r2SCAN+rVV10//rev-vdW-DF2 gives O₂ adsorbed on the Ru(0001) surface (remark: the same calculation in rev-vdW-DF2 missed its lab check on binding energies; some starts fell apart, so it may be short-lived) a harmonic Gibbs free energy of adsorption at 10 Pa and 200 °C of 0.34 eV, a harmonic Gibbs free energy of adsorption at 10 Pa and 300 °C of 0.57 eV and a harmonic Gibbs free energy of adsorption at 10 Pa and 400 °C of 0.80 eV.
rev-vdW-DF2 predicts that AlFI₂ on Al-terminated γ-TiAl(110) (remark: this method missed its lab check on binding energies; some starts fell apart, so it may be short-lived) has a harmonic Gibbs free energy of adsorption at 10 Pa and 200 °C of -0.97 eV, a harmonic Gibbs free energy of adsorption at 10 Pa and 300 °C of -0.70 eV and a harmonic Gibbs free energy of adsorption at 10 Pa and 400 °C of -0.43 eV.
RPBE//rev-vdW-DF2 predicts that AlBr adsorbed on the Mo(321) surface (remark: the same calculation in rev-vdW-DF2 missed its lab check on binding energies; some starts fell apart, so it may be short-lived) has a harmonic Gibbs free energy of adsorption at 10 Pa and 200 °C of -1.93 eV, a harmonic Gibbs free energy of adsorption at 10 Pa and 300 °C of -1.69 eV and a harmonic Gibbs free energy of adsorption at 10 Pa and 400 °C of -1.45 eV.
optB88-vdW//rev-vdW-DF2 gives Al(Me-amd)(CH3)2 adsorbed on Co(0001) (Me-amd: N,N'-dimethylacetamidinate) (remark: the same calculation in rev-vdW-DF2 missed its lab check on binding energies) a harmonic Gibbs free energy of adsorption at 10 Pa and 200 °C of -0.08 eV, a harmonic Gibbs free energy of adsorption at 10 Pa and 300 °C of 0.27 eV and a harmonic Gibbs free energy of adsorption at 10 Pa and 400 °C of 0.60 eV.
optB88-vdW//rev-vdW-DF2 gives H2O2 adsorbed on Ir(111) (remark: the same calculation in rev-vdW-DF2 missed its lab check on binding energies) a harmonic Gibbs free energy of adsorption at 10 Pa and 200 °C of 0.46 eV, a harmonic Gibbs free energy of adsorption at 10 Pa and 300 °C of 0.68 eV and a harmonic Gibbs free energy of adsorption at 10 Pa and 400 °C of 0.91 eV.
rev-vdW-DF2 predicts that H₂O₂ adsorbed on the Ni(111) surface (remark: this method missed its lab check on binding energies) has a harmonic Gibbs free energy of adsorption at 10 Pa and 200 °C of 0.53 eV, a harmonic Gibbs free energy of adsorption at 10 Pa and 300 °C of 0.75 eV and a harmonic Gibbs free energy of adsorption at 10 Pa and 400 °C of 0.97 eV.
optB88-vdW//rev-vdW-DF2 gives CH₂CCH₂/θ-CuAl₂(001) (Al-terminated) (remark: the same calculation in rev-vdW-DF2 missed its lab check on binding energies) a harmonic Gibbs free energy of adsorption at 10 Pa and 200 °C of -0.84 eV, a harmonic Gibbs free energy of adsorption at 10 Pa and 300 °C of -0.57 eV and a harmonic Gibbs free energy of adsorption at 10 Pa and 400 °C of -0.30 eV.
optB88-vdW//rev-vdW-DF2 gives Ni(tmeda)Cl2 adsorbed on Si-terminated NiSi2(111) (tmeda: tetramethylethylenediamine) (remark: the same calculation in rev-vdW-DF2 missed its lab check on binding energies; some starts fell apart, so it may be short-lived) a harmonic Gibbs free energy of adsorption at 10 Pa and 200 °C of -0.46 eV, a harmonic Gibbs free energy of adsorption at 10 Pa and 300 °C of -0.20 eV and a harmonic Gibbs free energy of adsorption at 10 Pa and 400 °C of 0.05 eV.
RPBE//rev-vdW-DF2 predicts that SiH₃OH adsorbate on Ru/Si-terminated RuSi(110) in the CsCl structure (remark: the same calculation in rev-vdW-DF2 missed its lab check on binding energies) has a harmonic Gibbs free energy of adsorption at 10 Pa and 200 °C of 0.20 eV, a harmonic Gibbs free energy of adsorption at 10 Pa and 300 °C of 0.46 eV and a harmonic Gibbs free energy of adsorption at 10 Pa and 400 °C of 0.71 eV.
RPBE//rev-vdW-DF2 predicts that cyclo[CH2CH2CH2CHCH] adsorbed on N-terminated ε-TaN(10-11) (remark: the same calculation in rev-vdW-DF2 missed its lab check on binding energies) has a harmonic Gibbs free energy of adsorption at 10 Pa and 200 °C of 0.66 eV, a harmonic Gibbs free energy of adsorption at 10 Pa and 300 °C of 0.94 eV and a harmonic Gibbs free energy of adsorption at 10 Pa and 400 °C of 1.22 eV.
optB88-vdW//rev-vdW-DF2 predicts that CH₃I on Si/Ti-terminated Ti₅Si₃(0001) (remark: the same calculation in rev-vdW-DF2 missed its lab check on binding energies; the program warned about an electronic state; some starts fell apart, so it may be short-lived) has a harmonic Gibbs free energy of adsorption at 10 Pa and 200 °C of -0.13 eV, a harmonic Gibbs free energy of adsorption at 10 Pa and 300 °C of 0.09 eV and a harmonic Gibbs free energy of adsorption at 10 Pa and 400 °C of 0.30 eV.
r2SCAN+rVV10//rev-vdW-DF2 gives CH₃CCH on Al/Co-terminated CoAl(110) (remark: the same calculation in rev-vdW-DF2 missed its lab check on binding energies; the slab's lower magnetic state isn't used) a harmonic Gibbs free energy of adsorption at 10 Pa and 200 °C of -2.00 eV, a harmonic Gibbs free energy of adsorption at 10 Pa and 300 °C of -1.73 eV and a harmonic Gibbs free energy of adsorption at 10 Pa and 400 °C of -1.47 eV.